Calculated properties

Compound, Space group, Functional, Result
Ba3Ni2Zn4, "C2/m, No. 12", DFT-r2SCAN, ρλ product along the least favorable axis 33.3 ×10⁻¹⁶ Ω m²
CrZn4, I4/m, DFT-r2SCAN, ρλ product along the least favorable axis 12.8 ×10⁻¹⁶ Ω m²; charge-current spin polarization Pj -15 %
Eu2V2O7, "C2/m, No. 12", DFT-r2SCAN, ρλ product along the least favorable axis 488 ×10⁻¹⁶ Ω m²; charge-current spin polarization Pj 100 %
SrPd2InGa2, "P-3m1, No. 164", DFT-r2SCAN, ρλ product along the least favorable axis 81.8 ×10⁻¹⁶ Ω m²
Hf2C, "Pnma, No. 62", DFT-r2SCAN, ρλ product along the least favorable axis 29.2 ×10⁻¹⁶ Ω m²
InGa6Sn2, "C2/m, No. 12", DFT-r2SCAN, ρλ product along the least favorable axis 20.3 ×10⁻¹⁶ Ω m²
ordered Sc2Mg0.5Zn0.5, "P4/mmm, No. 123", DFT-r2SCAN, ρλ product along the least favorable axis 107 ×10⁻¹⁶ Ω m²
NbNi4In, Cmcm, DFT-r2SCAN, ρλ product along the least favorable axis 43.8 ×10⁻¹⁶ Ω m²
LaCoGa, "C2/m, No. 12", DFT-r2SCAN, ρλ product along the least favorable axis 37.7 ×10⁻¹⁶ Ω m²
La6RuSb2, "P-62m, No. 189", r²SCAN+rVV10, ρλ product along the least favorable axis 44.4 ×10⁻¹⁶ Ω m²; charge-current spin polarization Pj 5 %
Ba2CrN3, "Cmcm, No. 63", DFT-r2SCAN, ρλ product along the least favorable axis 91.9 ×10⁻¹⁶ Ω m²
La4SnTe2Se, P2/m, r²SCAN+rVV10, ρλ product along the least favorable axis 28.9 ×10⁻¹⁶ Ω m²
Sc2InB2, Cmmm, DFT-r2SCAN, ρλ product along the least favorable axis 21.4 ×10⁻¹⁶ Ω m²
Hf2ZnGa, "Amm2, No. 38", DFT-r2SCAN, ρλ product along the least favorable axis 17.7 ×10⁻¹⁶ Ω m²
CaAu3Zn2, "Cmcm, No. 63", DFT-r2SCAN, ρλ product along the least favorable axis 26.1 ×10⁻¹⁶ Ω m²
Zr5Si3N, "P6_3/mcm, No. 193", DFT-r2SCAN, ρλ product along the least favorable axis 35.2 ×10⁻¹⁶ Ω m²